Compound & Symmetry & Method & Calculated band-gap energy [eV] \\
\hline
Ba$_{4}$Pd$_{4}$Te$_{3}$Se & Imm2 & DFT-r2SCAN & 0.17 \\